Simulation summary

Within r2SCAN, VAlCa2O6 (P2_1) is found to have a V/N of 10.4 Å^3/atom.